Computed values

Calculations on an O atom (bonded to 3 In and 1 Zn; to 2 In and 1 Zn without the defect; 3.85 Å from the defect) at interstitial H (charge -1; as a hydroxyl; nearest metals Zn at 2.4 Å, In at 2.6 Å, In at 2.6 Å, In at 2.9 Å and Zn at 3.2 Å) in low-density a-InGaZnO<sub>4</sub> model with ρ = 4.75 g·cm⁻³ with LAK on r2SCAN geometries (remark: such values missed their lab check; a learned potential made the glass; it may ionize in a larger cell; metals trap two of the electrons, and in HSE06 such forms are almost never as stable as charge +1) yield a ¹⁷O quadrupolar coupling constant C_Q of -2.42 MHz. Calculations on W on Ga's site with added H near the interface of amorphous HfO2 on amorphous InGa3Zn2O8 (5.8 Å into the amorphous InGa3Zn2O8 from interface 1) with HISS (remark: one site in one model; includes a wider rearrangement of the stack; not checked against measurements) yield a detachment energy of hydrogen as a free atom, with the charge state staying at +3 of 3.05 eV, a detachment energy of hydrogen as a free atom when the Fermi level lies at the valence band edge of amorphous InGa<sub>3</sub>Zn<sub>2</sub>O<sub>8</sub> of 5.95 eV, a hydrogen binding energy (positive when bound, relative to the free atom) for a midgap Fermi level in amorphous InGa<sub>3</sub>Zn<sub>2</sub>O<sub>8</sub> of 4.04 eV and an E<sub>bind</sub> of H (isolated-atom reference, positive = stable against loss of the atom), E<sub>F</sub> at the amorphous InGa<sub>3</sub>Zn<sub>2</sub>O<sub>8</sub> CBM of 2.58 eV. With HSE06 on r2SCAN geometries, we obtain for an O atom (neighbours Ga at 1.84 Å (which has 3 O), Zn at 1.96 Å (4 O), Zn at 1.97 Å (4 O), Zn at 2.16 Å (4 O); 2.79 Å from the defect) at an O vacancy (charge +1; the missing O was bonded to 2 Ga and 2 Zn; nearest metals Ga at 1.8 Å, Ga at 1.9 Å, Zn at 2.5 Å, Zn at 2.7 Å and Zn at 3.3 Å) in amorphous 1:1:4 indium-gallium-zinc oxide (remark: a learned potential made the glass; it may ionize in a larger cell; this form is never the stable one in HSE06) a s contribution to the local spin moment in the PAW sphere of 0.007 electrons and a p component of the local spin magnetization in the PAW sphere of 0.048 electrons. Calculations on the reaction Ti(N(CH3)2)2Cp(NH)* → Ti(N(CH3)2)2CpN* + H* on N/Ti-terminated TiN(100) with RPBE//rev-vdW-DF2 yield an activation energy from the adsorbed reactant of 1.12 eV. Calculations on the gas-phase dissociative electron attachment e⁻ + SiH3(NsBu2) → SiH2(NsBu2)⁻ + H with PBE0-D3(BJ)//ωB97X-D3(BJ) (remark: not checked against measurements) yield a 0 K thermochemical threshold energy of 2.48 eV. With binary-encounter-Bethe (BEB) theory on Hartree-Fock orbitals with an ωB97M-V threshold, we obtain for gaseous Rh(C5Me5) (name: (pentamethylcyclopentadienyl)rhodium) (remark: not checked against measurements; Hartree-Fock's electronic state may differ from DFT's) an electron-impact ionization rate constant (Maxwellian EEDF, T<sub>e</sub> = 2 eV) of 2.8e-15 m³/s, an electron-impact ionization rate constant (Maxwellian EEDF, T<sub>e</sub> = 3 eV) of 1.3e-14 m³/s, an electron-impact ionization rate constant (Maxwellian EEDF, T<sub>e</sub> = 5 eV) of 5.6e-14 m³/s and an electron-impact ionization rate constant (Maxwellian EEDF, T<sub>e</sub> = 10 eV) of 2.4e-13 m³/s. Calculations on the gas-phase ion-pair formation e⁻ + TiMeF → TiMe⁺ + F⁻ + e⁻ with B2GP-PLYP-D3(BJ)//ωB97X-D3(BJ) (remark: not checked against measurements) yield a 0 K thermochemical threshold energy of 9.38 eV. Calculations on the transition state of the gas-phase ligand exchange Pt(acac)2 + Zn(C2H5)2 → Pt(C2H5)(acac) + Zn(C2H5)(acac) (singlet path; acac: acetylacetonate) with ωB97X-D3(BJ) yield a forming Zn–O bond length of 2.25 Å and a Mayer bond order of the forming Zn-O bond of 0.13. Calculations on a single Cu adatom on one layer of pseudomorphic Cu on Ta(110) with transition-state theory on PBEsol (remark: not checked against measurements; the adatom is metastable, as it's lower once it enters or rearranges the surface; the adatom is partly embedded, or the surface buckles under it; the added element's arrangement is assumed; the prefactor is assumed, and may be tenfold off) yield a surface-diffusion hop rate per path, lowest-barrier direction, 25 °C of 8.9e+10 s⁻¹ and a surface-diffusion hop rate per path, lowest-barrier direction, 100 °C of 2.6e+11 s⁻¹. Calculations on a shorted ferroelectric capacitor with P4mm PbTiO<sub>3</sub>(001) meeting the terminal Ir plane of IrAl(001) at both interfaces (16 cation planes thick, ending in TiO2 below and PbO above, CsCl-type IrAl strained to fit the film, abrupt single-domain model, polarized away from the top interface, planes counted from the interface that the polarization points away from) with r2SCAN+rVV10 (remark: not checked against measurements; the electrode is strained by up to 8.3%) yield a cation–anion polar displacement along the film normal in cation plane 13 of 0.38 Å, a cation–anion polar displacement along the film normal in cation plane 14 of 0.29 Å, a cation–anion polar displacement along the film normal in cation plane 15 of 0.32 Å and a cation–anion polar displacement along the film normal in cation plane 16 of 0.31 Å. With r2SCAN+rVV10, we obtain for the reaction aniline → C6H6N* + H* (by C-H scission, with the H going to the surface's O) on W(110) with a (2×1) array of threefold-coordinated O adatoms at a coverage of 0.5 ML (1.13 nm² cell) a length of the new H-O bond in the product of 0.97 Å. Calculations on a 4-layer stack of BN in Ab Bc Ca Bc stacking (sites lettered from the bottom, anions in capitals) with rev-vdW-DF2 (remark: not checked against measurements) yield an average electrostatic potential at the atoms of layer 2 relative to those of layer 1 (layers numbered from the bottom) of 162.6 mV, an average electrostatic potential at the atoms of layer 3 relative to those of layer 2 (layers numbered from the bottom) of 135.3 mV and an average electrostatic potential at the atoms of layer 4 relative to those of layer 3 (layers numbered from the bottom) of -156.6 mV. Calculations on a Si dangling bond (backed by three Si, a centre of the Pb family) with N in place of the Si near the interface of SiO<sub>2</sub> on strained Si<sub>0.75</sub>Ge<sub>0.25</sub>(110), lattice-matched in-plane to Si (0.8 Å into the Si0.75Ge0.25 from interface 2) with r2SCAN (remark: one site in one model; shallow levels aren't counted) yield a charge state stable throughout the band gap of Si<sub>0.75</sub>Ge<sub>0.25</sub> of 0.00 e. Calculations on a Zn atom (neighbours O at 1.91, 1.99, 2.04 and 2.15 Å; H at 1.71 Å; nearest metal Ga at 2.98 Å; 1.71 Å from the defect) at interstitial H (charge 0; as H on metal; nearest metals Zn at 1.7 Å, Zn at 1.9 Å, Zn at 2.7 Å, In at 2.8 Å and Zn at 2.8 Å) in amorphous 1:3:2 indium-gallium-zinc oxide with r2SCAN (remark: a learned potential made the glass; this form is never the stable one in HSE06) yield a s contribution to the local spin moment in the PAW sphere of 0.000 electrons, a p component of the local spin magnetization in the PAW sphere of 0.003 electrons and an atomic d spin population ρ<sub>d</sub> within the PAW radius of 0.079 electrons. With HSE06 ΔSCF on r2SCAN+rVV10 geometries, we obtain for an O atom (in C5HF6O2, which has no bond to the surface; bonded to C; accepting an H bond from O; one of 2 alike) of reacted hexafluoroacetylacetone (enol) (split into C5HF6O2 (with no bond to the surface) and H (on N)) on amorphous Si2N2O with 1.7 NH2, 3.4 OH and 3.4 NH per nm² (coverage 0.85 per nm²) (remark: its lab check passed, but had no case like this; one small patch, and a learned potential made the glass; the surface is metastable, as it has a lower form; other products may be lower) an O 1s binding energy (referenced to the vacuum level of the adsorbate-free surface, calibrated to one measured line) of 535.88 eV and a ΔBE(O 1s) vs. the substrate peak of -0.43 eV. With harmonic transition-state theory on r2SCAN+rVV10//rev-vdW-DF2, we obtain for the reaction Hf(N(CH3)2)2N* → Hf(N(CH3)2)N* + N(CH3)2* on Hf/N-terminated HfN(100) (remark: the same calculation in rev-vdW-DF2 missed its lab check on barriers; the saddle has no imaginary mode on a rigid slab; the program warned about an electronic state) a lg(k<sub>fwd</sub>/s⁻¹) at 200 °C of -2.5, a lg(k<sub>fwd</sub>/s⁻¹) at 300 °C of 0.2 and a lg(k<sub>fwd</sub>/s⁻¹) at 400 °C of 2.1. With optB88-vdW//r2SCAN+rVV10, we obtain for the reaction MoO2Cl2 → MoO2Cl* + Cl* at a full inhibitor layer of acetic acid (bound by AcOH → C2H3O* + O* + ½ H2; 3.9 per nm²) on clean molybdenum (110) surface (1.54 nm² cell) (remark: not checked against measurements) an adsorbed-product state energy with respect to the isolated reactants of -1.22 eV. Calculations on the gas-phase reaction GeH4 → GeH2 + H2 with ωB97M(2)//PBE0-D3(BJ) (remark: not checked against measurements) yield an enthalpy change of the reaction at 298 K of 167.1 kJ/mol. Calculations on an O vacancy near the interface of HfO2/SiO2 on Si(001) (2.1 Å into the amorphous SiO2 from interface 2, the first interface of SiO2 with HfO2, at a site bonded to 2 Si) with HISS (remark: one site in one model; includes a wider rearrangement of the stack; the same calculation in HSE06 missed its lab check) yield a trap energy E<sub>T</sub> − E<sub>V</sub> for the +2/0 transition, referenced to the Si valence band of 0.05 eV. With r2SCAN, we obtain for an In atom (bonded to 5 O; to 6 O without the defect; 3.00 Å from the defect) at interstitial H (charge -1; as a hydroxyl; nearest metals Ga at 2.4 Å, Zn at 2.6 Å, In at 2.7 Å, Ga at 2.8 Å and In at 2.9 Å) in amorphous In-Ga-Zn oxide (In:Ga:Zn = 3:2:1) (remark: such values missed their lab check, which had only other elements; a learned potential made the glass; it may ionize in a larger cell; metals trap two of the electrons, and in HSE06 such forms are almost never as stable as charge +1) a ¹¹⁵In NMR quadrupolar coupling parameter C_Q of -174 MHz and an EFG asymmetry parameter η of 0.28. With r2SCAN+rVV10, we obtain for a shorted ferroelectric capacitor with P4mm KNbO<sub>3</sub>(001) meeting the terminal Ni plane of NiAl(001) at both interfaces (17 cation planes thick, ending in KO, CsCl-type NiAl strained to fit the film, abrupt single-domain model, planes counted from the interface that the polarization points away from) (remark: not checked against measurements) a cation–anion polar displacement along the film normal in cation plane 7 of 0.06 Å, a cation–anion polar displacement along the film normal in cation plane 8 of 0.10 Å, a cation–anion polar displacement along the film normal in cation plane 9 of 0.06 Å, a cation–anion polar displacement along the film normal in cation plane 10 of 0.10 Å, a cation–anion polar displacement along the film normal in cation plane 11 of 0.06 Å and a cation–anion polar displacement along the film normal in cation plane 12 of 0.10 Å. With r2SCAN, we obtain for Au on Hf's site in HfZrO4 in Pc (polar orthorhombic phase, Hf and Zr in alternate (001) planes, charge -1) an O Bader charge averaged over 2 atoms located 2.0 Å from the center of the defect of -1.13 e, an O Bader charge averaged over 2 atoms located 2.1 Å from the center of the defect of -1.17 e, a Bader charge of one O atom 2.6 Å from the defect center of -1.28 e, a Bader charge of one O atom 2.7 Å from the defect center of -1.30 e, a Bader charge of one O atom 2.8 Å from the defect center of -1.27 e and a Bader charge of one O atom 3.2 Å from the defect center of -1.32 e. Calculations on the reaction In (adatom) + Ga (top layer) → In (top layer) + Ga (adatom) (an adatom's exchange into the top layer) on clean (110)-oriented GaAs surface (1.35 nm² cell) with RPBE//r2SCAN+rVV10 (remark: not checked against measurements) yield a Δ<sub>r</sub>E of 0.55 eV. Calculations on the reaction Si(CH3)2(N(C(CH3)(NCH(CH3)2))(CH(CH3)2))* → Si(CH3)(N(C(CH3)(NCH(CH3)2))(CH(CH3)2))* + CH3* on Cu(111) with r2SCAN+rVV10//rev-vdW-DF2 (remark: not checked against measurements) yield a reaction energy with each species adsorbed separately of 0.69 eV. Calculations on a C–vacancy defect pair (C<sub>Si</sub>–V<sub>O</sub>) in alpha-quartz SiO<sub>2</sub> (in its lowest form at each charge) with HSE06 (remark: the supercell may bias an open shell's anisotropy; depends on the cell's size; not checked against measurements) yield a variation in defect formation energy with Fermi level at the top of the valence band, charge state -1, isotropic volume change of -1.5% of -98 meV, a variation in defect formation energy with Fermi level at the top of the valence band, charge state -1, isotropic volume change of +1.5% of 116 meV, a formation enthalpy change of the defect in charge state -1 with -2% equibiaxial strain in the (001) plane, Fermi energy at the valence-band edge of -44 meV, a formation enthalpy change of the defect in charge state -1 with +2% equibiaxial strain in the (001) plane, Fermi energy at the valence-band edge of 212 meV, a ΔE<sub>form</sub> (-1% strain, uniaxial stress ∥ [100], q = -1, E<sub>F</sub> at VBM, most stable orientation) of -63 meV and a ΔE<sub>form</sub> (+1% strain, uniaxial stress ∥ [100], q = -1, E<sub>F</sub> at VBM, most stable orientation) of -88 meV. Calculations on an ordered alloy with indium at a site fraction x = 1/16 on the silicon sublattice of Si in Fd-3m, #227 (neutral Si15In cell of symmetry F-43m, in tension along [111], other stresses relaxed) with r2SCAN yield a lateral strain ε<sub>lat</sub> normal to the plane containing the load axis and [1-10] at 1% longitudinal tensile strain of -0.3 %, a lateral strain ε<sub>lat</sub> normal to the plane containing the load axis and [1-10] at 2.5% longitudinal tensile strain of -0.7 %, a lateral strain ε<sub>lat</sub> normal to the plane containing the load axis and [1-10] at 5% longitudinal tensile strain of -1.2 %, a lateral strain ε<sub>lat</sub> normal to the plane containing the load axis and [1-10] at 7.5% longitudinal tensile strain of -1.6 %, a lateral strain ε<sub>lat</sub> normal to the plane containing the load axis and [1-10] at 10% longitudinal tensile strain of -1.8 % and a lateral strain ε<sub>lat</sub> normal to the plane containing the load axis and [1-10] at 12.5% longitudinal tensile strain of -2.0 %. With LAK on r2SCAN geometries, we obtain for a Ga atom (neighbours O at 1.89, 1.90, 1.92 and 2.05 Å; H at 1.71 Å; nearest metal Ga at 3.09 Å; 1.71 Å from the defect) at interstitial H (charge -1; as H on metal; nearest metals Ga at 1.7 Å, In at 2.0 Å, Ga at 3.3 Å, In at 3.3 Å and In at 3.4 Å) in amorphous InGaO_x (In/Ga = 1/1) (remark: such values missed their lab check; a learned potential made the glass; usually not the lowest form at this charge) a ⁷¹Ga quadrupolar coupling constant C_Q of 17.9 MHz and an EFG asymmetry parameter η of 0.63. Calculations on Si-O bond breaking by OH⁻(aq) in SiO<sub>2</sub> modeled as a Si(OH)<sub>2</sub>F-OSiH<sub>3</sub> cluster (1 further explicit water, etchant at 1 mol/L, associative path) with r2SCAN-D4/SMD//B3LYP-D4 (remark: this method missed its lab check; with so few waters the separated reactants lie too high, so the etchant seems too reactive) yield a ΔG(separated reactants → reactant complex) at 25 °C of -48.1 kJ/mol, a Gibbs free energy of the first transition state (Si-O bond formation and H transfer) relative to the separated reactants at 25 °C of -0.4 kJ/mol, a Gibbs free energy change for forming the intermediate adduct from the separated reactants at 25 °C of -54.4 kJ/mol, a G(TS2) − G(separated reactants) for the Si–O bond-breaking step at 25 °C of -24.7 kJ/mol and a Gibbs energy ΔG of the post-reactive complex relative to the reactants at infinite separation (25 °C) of -52.0 kJ/mol. Calculations on Mo(CO)6 adsorbed on a full inhibitor layer of butylphosphonic acid (bound by BuPO3H2 + OH* → PC4H10O3* + H2O; 5.4 per nm²) on a-Al<sub>2</sub>O<sub>3</sub> with an OH site density of 7.2 sites/nm² (1.11 nm² cell) with HSE06-D3(BJ)//r2SCAN+rVV10 (remark: not checked against measurements; one patch of a glass that a learned potential made; the reference layer relaxed to a lower form; the slab has a lower form) yield an adsorption energy of the intact molecule, negative when bound of -0.49 eV. Calculations on cleavage of the AsH<sub>2</sub>–O bond in gas-phase As(O)H<sub>2</sub> with r2SCAN-D4//ωB97X-D3(BJ) (remark: not checked against measurements) yield a ΔE<sub>diss</sub>(0 K) of 3.48 eV. Calculations on RuCp2 adsorbed on bare Ge(100), with buckled dimers (p(2×2)) (coverage 0.78 per nm², intact) with RPA@PBEsol//r2SCAN+rVV10 (remark: not checked against measurements; partly dissociated, with a bond stretched by over 18%) yield an energy of adsorption, negative when adsorption is favorable of -1.15 eV. Calculations on substitutional Fe on the Si site in 4H-SiC (4H polytype, hexagonal (h) Si site, charge +1, 1 unpaired electron, no free-carrier scattering, 1e20 defects/cm³) with r2SCAN + T-matrix and Boltzmann transport (remark: this method missed its lab check on dopants that give free carriers; leaves out scattering by the defect's spin or reorientation) yield a mean rate of pure mass-difference scattering of phonons by defects at 2 THz of 0.076 ns⁻¹, a mean rate of pure mass-difference scattering of phonons by defects at 3 THz of 0.44 ns⁻¹, a mean rate of pure mass-difference scattering of phonons by defects at 4 THz of 1.8 ns⁻¹, a mean rate of pure mass-difference scattering of phonons by defects at 6 THz of 22 ns⁻¹, a mean rate of pure mass-difference scattering of phonons by defects at 8 THz of 100 ns⁻¹ and a mean rate of pure mass-difference scattering of phonons by defects at 12 THz of 46 ns⁻¹.